First-principles data

1. Ge single adatom on wurtzite-structure ZnO (101̄0), no adsorbates: transition-state theory on PBEsol with r2SCAN+rVV10's prefactor (remark: the same calculation in r2SCAN+rVV10 missed its lab check on barriers; the adatom is metastable, as it's lower once it enters or rearranges the surface; the prefactor is assumed, and may be tenfold off; only a scale, as the barrier is under 3 kT) rate constant k_hop(400 °C) per path, easiest direction 1.8e+11 s⁻¹
2. isolated Ni adatom on Au(111) under 1.5% biaxial compressive strain: transition-state theory on RPBE with r2SCAN+rVV10's prefactor (remark: not checked against measurements; only a scale, as the barrier is under 3 kT) rate constant k_hop(250 °C) per path, easiest direction 3.7e+11 s⁻¹, rate constant k_hop(400 °C) per path, easiest direction 6e+11 s⁻¹
3. a single In adatom on Si(111), with one F on each top Si atom: transition-state theory on HSE06//r2SCAN+rVV10 with r2SCAN+rVV10's prefactor (remark: the same calculation in r2SCAN+rVV10 missed its lab check on barriers; the program warned about an electronic state; an idealized termination) rate constant k_hop(25 °C) per path, easiest direction 3.9e+10 s⁻¹
4. lone Au ad-atom on Cu(110): transition-state theory on RPBE with r2SCAN+rVV10's prefactor (remark: the same calculation in r2SCAN+rVV10 missed its lab check on barriers) rate constant k_hop(25 °C) per path, easiest direction 2.8e+06 s⁻¹, rate constant k_hop(100 °C) per path, easiest direction 3.9e+07 s⁻¹, rate constant k_hop(250 °C) per path, easiest direction 8.1e+08 s⁻¹, rate constant k_hop(400 °C) per path, easiest direction 4.3e+09 s⁻¹
5. a single Mo adatom on Al(111) with In in a quarter of its top layer: transition-state theory on r2SCAN+rVV10 (remark: not checked against measurements; the adatom is metastable, as it's lower once it enters or rearranges the surface; functionals disagree on its spin; the added element's arrangement is assumed; the prefactor is assumed, and may be tenfold off) rate constant k_hop(25 °C) per path, easiest direction 3.3 s⁻¹, rate constant k_hop(100 °C) per path, easiest direction 1200 s⁻¹, rate constant k_hop(250 °C) per path, easiest direction 1.1e+06 s⁻¹, rate constant k_hop(400 °C) per path, easiest direction 5.1e+07 s⁻¹
6. a single Rh adatom on Rh(111) with a quarter monolayer of S: transition-state theory on r2SCAN+rVV10 (remark: not checked against measurements; the program warned about an electronic state; the slab's magnetism may be an artefact; the added element's arrangement is assumed; the prefactor is assumed, and may be tenfold off) rate constant k_hop(25 °C) per path, easiest direction 3700 s⁻¹, rate constant k_hop(100 °C) per path, easiest direction 330000 s⁻¹, rate constant k_hop(250 °C) per path, easiest direction 6e+07 s⁻¹, rate constant k_hop(400 °C) per path, easiest direction 1.1e+09 s⁻¹
7. a single W adatom on one layer of pseudomorphic Ru on Pt(111): transition-state theory on PBEsol (remark: not checked against measurements; the adatom is metastable, as it's lower once it enters or rearranges the surface; the added element's arrangement is assumed; the prefactor is assumed, and may be tenfold off) rate constant k_hop(25 °C) per path, easiest direction 58000 s⁻¹, rate constant k_hop(100 °C) per path, easiest direction 3e+06 s⁻¹, rate constant k_hop(250 °C) per path, easiest direction 2.9e+08 s⁻¹, rate constant k_hop(400 °C) per path, easiest direction 3.9e+09 s⁻¹
8. single Ti adatom on bare TiN(111), ending in Ti: transition-state theory on r2SCAN+rVV10 with rev-vdW-DF2's prefactor (remark: this method missed its lab check on barriers; the slab's magnetism may be an artefact; only a scale, as the barrier is under 3 kT) rate constant k_hop(250 °C) per path, easiest direction 2.8e+11 s⁻¹, rate constant k_hop(400 °C) per path, easiest direction 4.6e+11 s⁻¹
9. individual Ag atom on an uncovered ZrN(100) substrate: transition-state theory on r2SCAN+rVV10 (remark: this method missed its lab check on barriers; the program warned about an electronic state; only a scale, as the barrier is under 3 kT) rate constant k_hop(100 °C) per path, easiest direction 1.1e+11 s⁻¹, rate constant k_hop(250 °C) per path, easiest direction 2.4e+11 s⁻¹, rate constant k_hop(400 °C) per path, easiest direction 3.6e+11 s⁻¹
10. individual cobalt adatom on a two-monolayer pseudomorphic silver film on Mo(110): transition-state theory on r2SCAN+rVV10 (remark: not checked against measurements; a lower site may have been missed; a lower route may have been missed; probably depends on the cell's size; the added element's arrangement is assumed) rate constant k_hop(25 °C) per path, easiest direction 8.6e+06 s⁻¹, rate constant k_hop(100 °C) per path, easiest direction 1.1e+08 s⁻¹, rate constant k_hop(250 °C) per path, easiest direction 2.2e+09 s⁻¹, rate constant k_hop(400 °C) per path, easiest direction 1.1e+10 s⁻¹
11. a single Au adatom on monolayer 1T-HfS2: transition-state theory on r2SCAN+rVV10 (remark: this method missed its lab check on barriers; may depend on the cell and k-mesh; only a scale, as the barrier is under 3 kT) rate constant k_hop(400 °C) per path, easiest direction 2.5e+11 s⁻¹
12. a single Nb adatom on Pd(100): transition-state theory on PBEsol (remark: the same calculation in r2SCAN+rVV10 missed its lab check on barriers; the adatom is metastable, as it's lower once it enters or rearranges the surface) rate constant k_hop(25 °C) per path, easiest direction 5e-19 s⁻¹, rate constant k_hop(100 °C) per path, easiest direction 8.1e-13 s⁻¹, rate constant k_hop(250 °C) per path, easiest direction 9.7e-06 s⁻¹, rate constant k_hop(400 °C) per path, easiest direction 0.081 s⁻¹
13. lone Ni ad-atom on Re(0001): transition-state theory on RPBE with r2SCAN+rVV10's prefactor (remark: the same calculation in r2SCAN+rVV10 missed its lab check on barriers) rate constant k_hop(25 °C) per path, easiest direction 1.1e+06 s⁻¹, rate constant k_hop(100 °C) per path, easiest direction 2.3e+07 s⁻¹, rate constant k_hop(250 °C) per path, easiest direction 7.3e+08 s⁻¹, rate constant k_hop(400 °C) per path, easiest direction 5.1e+09 s⁻¹
14. a single Al adatom on Nb(110): transition-state theory on RPBE with r2SCAN+rVV10's prefactor (remark: the same calculation in r2SCAN+rVV10 missed its lab check on barriers) rate constant k_hop(25 °C) per path, easiest direction 9.2e+07 s⁻¹, rate constant k_hop(100 °C) per path, easiest direction 7.7e+08 s⁻¹, rate constant k_hop(250 °C) per path, easiest direction 8.8e+09 s⁻¹, rate constant k_hop(400 °C) per path, easiest direction 3.4e+10 s⁻¹
15. lone Zr ad-atom on Ni(100): transition-state theory on RPBE (remark: the same calculation in r2SCAN+rVV10 missed its lab check on barriers; the adatom is metastable, as it's lower once it enters or rearranges the surface) rate constant k_hop(25 °C) per path, easiest direction 650 s⁻¹, rate constant k_hop(100 °C) per path, easiest direction 53000 s⁻¹, rate constant k_hop(250 °C) per path, easiest direction 8e+06 s⁻¹, rate constant k_hop(400 °C) per path, easiest direction 1.3e+08 s⁻¹
16. a single Na adatom on monolayer WSe2: transition-state theory on r2SCAN+rVV10 (remark: this method missed its lab check on barriers; only a scale, as the barrier is under 3 kT) rate constant k_hop(25 °C) per path, easiest direction 1.7e+11 s⁻¹, rate constant k_hop(100 °C) per path, easiest direction 3e+11 s⁻¹, rate constant k_hop(250 °C) per path, easiest direction 5.5e+11 s⁻¹, rate constant k_hop(400 °C) per path, easiest direction 7.8e+11 s⁻¹